First-principles data

Within PBE+D3(BJ), a freestanding sheet of tungsten rhenium sulfide WReS4 (Cm, #8) (1 layer) is found to have a near-Fermi-level density of states (DOS, window half-width ≈ 0.2 eV) of 0.488 states/eV per atom.
Within DFT (PBE), a (100) film of Hf2Pd (about 8 Å thick, with Au for the outermost Pd) is found to have a near-Fermi-level density of states (DOS, window half-width ≈ 0.2 eV) of 0.894 states/eV per atom.